First-principles data

formula	case	theory	remark	result
amorphous In2O3	In atom (bonded to 5 O at 2.08 to 2.24 Å) (the lower in coupling of 2 such), defect-free, quenched sample 3	DFT-r2SCAN	such values missed their lab check, which had only other elements; a learned potential made the glass	¹¹⁵In quadrupolar coupling constant C_Q 97 MHz; EFG asymmetry parameter η 0.82
low-density amorphous InGaZnO₄ (4.75 g/cm³)	In atom (bonded to 5 O at 1.99 to 2.41 Å), quenched sample no. 2, free of defects	LAK on r2SCAN geometries	such values missed their lab check, which had only other elements; a learned potential made the glass	¹¹⁵In quadrupolar coupling constant C_Q -320 MHz
amorphous mixed oxide of indium, gallium and zinc in the atomic proportions 3:1:2	In atom (bonded to 5 O; 3.79 Å from the defect) at an O vacancy holding one H (charge +1; as H on metal; the missing O was bonded to 1 In and 3 Zn; nearest metals Zn at 2.0 Å, In at 2.1 Å, Zn at 2.4 Å, Zn at 2.5 Å and Zn at 3.4 Å)	DFT-r2SCAN	such values missed their lab check, which had only other elements; a learned potential made the glass	¹¹⁵In quadrupolar coupling constant C_Q 166 MHz; EFG asymmetry parameter η 0.56
amorphous mixed oxide of indium, gallium and zinc in the atomic proportions 4:1:1	In atom (neighbours O at 2.06, 2.10, 2.12, 2.21 and 2.21 Å; nearest metal Ga at 3.12 Å; 2.29 Å from the defect) at an O vacancy (charge +2; the missing O was bonded to 2 In and 2 Ga; nearest metals Ga at 2.2 Å, In at 2.3 Å, In at 2.5 Å, Ga at 2.8 Å and Zn at 3.3 Å)	DFT-r2SCAN	such values missed their lab check, which had only other elements; a learned potential made the glass; includes a lasting rearrangement of the glass	¹¹⁵In quadrupolar coupling constant C_Q -217 MHz; EFG asymmetry parameter η 0.85
amorphous mixed oxide of indium, gallium and zinc in the atomic proportions 1:2:1	In atom (bonded to 5 O; 3.67 Å from the defect) at interstitial H (charge -1; as H on metal; nearest metals Ga at 1.6 Å, Ga at 2.4 Å, Ga at 2.7 Å, Ga at 2.8 Å and Zn at 3.4 Å)	DFT-r2SCAN	such values missed their lab check, which had only other elements; a learned potential made the glass; usually not the lowest form at this charge	¹¹⁵In quadrupolar coupling constant C_Q 88 MHz; EFG asymmetry parameter η 0.52
a-In-Ga-O (cation ratio In:Ga = 3:1)	In atom (bonded to 6 O; 2.72 Å from the defect) at interstitial H (charge +1; as a hydroxyl; nearest metals In at 2.5 Å, In at 2.7 Å, In at 2.7 Å, Ga at 2.8 Å and Ga at 2.9 Å)	LAK on r2SCAN geometries	such values missed their lab check, which had only other elements; a learned potential made the glass; includes a lasting rearrangement of the glass	¹¹⁵In quadrupolar coupling constant C_Q 132 MHz
amorphous mixed oxide of indium, gallium and zinc in the atomic proportions 1:1:4	In atom (bonded to 5 O; 3.71 Å from the defect) at interstitial H (charge +1; as a hydroxyl; nearest metals Ga at 2.5 Å, Zn at 2.5 Å, Zn at 2.6 Å, Zn at 2.7 Å and In at 2.8 Å)	HSE06 on r2SCAN geometries	such values missed their lab check, which had only other elements; a learned potential made the glass	¹¹⁵In quadrupolar coupling constant C_Q 163 MHz
amorphous mixed oxide of indium, gallium and zinc in the atomic proportions 10:1:1	In atom (bonded to 6 O at 2.09 to 2.29 Å), quenched sample no. 1, free of defects	DFT-r2SCAN	such values missed their lab check, which had only other elements; a learned potential made the glass	¹¹⁵In quadrupolar coupling constant C_Q 219 MHz; EFG asymmetry parameter η 0.42
amorphous mixed oxide of indium, gallium and zinc in the atomic proportions 2:1:2	In atom (bonded to 4 O; to 5 O without the defect; 2.40 Å from the defect) at an O vacancy holding one H (charge +1; as H on metal; the missing O was bonded to 1 In, 1 Ga and 1 Zn; nearest metals Ga at 1.6 Å, Zn at 2.0 Å, In at 2.4 Å, Zn at 3.5 Å and Zn at 3.7 Å)	DFT-r2SCAN	such values missed their lab check, which had only other elements; a learned potential made the glass	¹¹⁵In quadrupolar coupling constant C_Q 268 MHz; EFG asymmetry parameter η 0.13
amorphous In-Ga-Zn oxide (In:Ga:Zn = 5:1:3)	In atom (bonded to 5 O; 2.81 Å from the defect) at interstitial H (charge -1; as H on metal; nearest metals In at 1.9 Å, In at 1.9 Å, In at 2.5 Å, In at 2.8 Å and Zn at 3.3 Å)	LAK on r2SCAN geometries	such values missed their lab check, which had only other elements; a learned potential made the glass; usually not the lowest form at this charge; the sign means little, as η is near 1	¹¹⁵In quadrupolar coupling constant C_Q -142 MHz
amorphous mixed oxide of indium, gallium and zinc in the atomic proportions 2:1:1	In atom (bonded to 6 O; 3.38 Å from the defect) at an O vacancy holding one H (charge +1; as H on metal; the missing O was bonded to 1 In, 1 Ga and 2 Zn; nearest metals In at 1.9 Å, Zn at 2.0 Å, Zn at 2.1 Å, Ga at 2.2 Å and Ga at 3.6 Å)	LAK on r2SCAN geometries	such values missed their lab check, which had only other elements; a learned potential made the glass; the sign means little, as η is near 1	¹¹⁵In quadrupolar coupling constant C_Q 124 MHz
a-In-Zn-O (cation ratio In:Zn = 1:1)	In atom (with a share of the trapped electrons; neighbours O at 2.18, 2.23, 2.25 and 2.60 Å; nearest metal In at 3.07 Å; 1.58 Å from the defect) at an O vacancy holding one H (charge -1; as H on metal; the missing O was bonded to 2 In and 1 Zn; nearest metals In at 1.6 Å, In at 1.8 Å, Zn at 2.3 Å, In at 3.2 Å and In at 3.3 Å)	LAK on r2SCAN geometries	such values missed their lab check, which had only other elements; a learned potential made the glass; the structure isn't a minimum in HSE06; it may ionize in a larger cell; metals trap two of the electrons, and in HSE06 such forms are almost never as stable as charge +1	¹¹⁵In quadrupolar coupling constant C_Q -271 MHz; EFG asymmetry parameter η 0.54